First-principles data

Task: estimate the r²SCAN+rVV10 result for monolayer MoS₂ + 8.6 H/nm² adsorbed (1.40 nm² cell) (remark: a rebuilt layer, which a real surface needn't reach).
Answer: mean Bader charge before modification of surface S bonded to 1 H of the added atoms -0.66 e, mean Bader charge of surface S bonded to 1 added H, after modification -0.30 e, mean S–Mo back-bond length before modification, for back bonds that stay intact, surface S bonded to 1 of the added H 2.403 Å and mean S–Mo back-bond length after modification, intact back bonds of surface S bonded to 1 added H 2.654 Å

Q: What does DFT-r2SCAN give for substitutional Mn on the W site at the maximum of the generalized stacking fault energy (GSFE) curve for 1/2[111̄] slip on the (112) plane in tungsten in Im3̄m, no. 229?
A: The Bader charge on Mn at the site closest to the fault plane is 0.28 e, the distance between manganese and its closest atom, for Mn on the site nearest the fault plane is 2.675 Å, the QTAIM charge of Mn at a site remote from the fault is 0.36 e, the shortest bond length of Mn in the bulk-like region away from the fault is 2.744 Å and the relaxation volume far from the fault is -2.2 Å^3.

Task: estimate the r²SCAN+rVV10 result for the WN/o-HfO₂/WN stack in short circuit ((001)-oriented Pca2_1 film, N-terminated (0001) electrodes) (8 cation planes thick, NiAs-type WN strained to fit the film, abrupt single-domain model, polarization counted from cubic fluorite, at the interface that the polarization points toward) (remark: not checked against measurements; the electrode is strained by up to 6.7%; an electrode reconstructed; the film reconstructed here).
Answer: number of contacts per unit area between film Hf and electrode N atoms 8.9 per nm², minimum Hf(film)–N(electrode) interatomic distance d_min 2.15 Å, ⟨d⟩ of Hf(film)–N(electrode) contacts 2.28 Å, number of contacts per unit area between film Hf and electrode W atoms 21.7 per nm², minimum Hf(film)–W(electrode) interatomic distance d_min 3.34 Å and ⟨d⟩ of Hf(film)–W(electrode) contacts 3.71 Å

Task: estimate the transition-state theory on r²SCAN+rVV10 result for the reaction [C6H8]H* + RuO4 → [C6H8]ORuO2(OH)* at a full inhibitor layer of 1-hexyne (bound by BuCCH → C6H9* + ½ H2; 6.1 per nm²) on clean Cu(111) surface (1.48 nm² cell, gas at 10 Pa) (remark: not checked against measurements; an unconfirmed saddle; each molecule is taken to wait as the bound ion; the adsorbed precursor is ionized, so this holds only at about one per cell; with estimated vibrations).
Answer: log10 of the net rate per site in s⁻¹ at 150 °C, ignoring competing reactions -2.8, log10 of the net rate per site in s⁻¹ at 250 °C, ignoring competing reactions -1.6 and log10 of the net rate per site in s⁻¹ at 350 °C, ignoring competing reactions -1.5

Task: estimate the ωB97M-V//ωB97X-D3(BJ) result for the gas-phase dissociative electron attachment e⁻ + InMe2(GeH3) → InMe(GeH3)⁻ + CH3 (remark: not checked against measurements).
Answer: thermodynamic energy threshold E_thr at 0 K 0.92 eV

Q: What does RPBE//rev-vdW-DF2 give for the surface reaction CH₃C(C)C(C)CH_ads → CH₃CC_ads + CHCC_ads over Ru(101̄1)?
A: The reaction barrier measured from the adsorbed reactant is 0.81 eV.

Q: What does r²SCAN+rVV10 give for bis(ethylcyclopentadienyl)ruthenium adsorbed on a full inhibitor layer of acetylacetone (enol) (bound by Hacac → C5H7O2* + ½ H2; 3.3 per nm²) on clean Mo(110) surface (1.54 nm² cell)?
A: The minimum molecule–inhibitor H–H distance is 2.19 Å, the precursor Ru height above the top non-hydrogen atom of the undisturbed layer is 2.9 Å and the Bader net charge of the adsorbate is 0.00 e.

Q: What does r²SCAN + T-matrix and Boltzmann transport give for In_B in cubic boron nitride (neutral, 1e20 defects/cm³) (remark: this method missed its lab check)?
A: The mean phonon relaxation rate due to defect scattering at 3 THz is 3.8 ns⁻¹, the mean phonon relaxation rate due to defect scattering at 4 THz is 33 ns⁻¹, the mean phonon relaxation rate due to defect scattering at 6 THz is 500 ns⁻¹, the mean phonon relaxation rate due to defect scattering at 8 THz is 82 ns⁻¹, the mean phonon relaxation rate due to defect scattering at 12 THz is 73 ns⁻¹ and the mean phonon relaxation rate due to defect scattering at 16 THz is 110 ns⁻¹.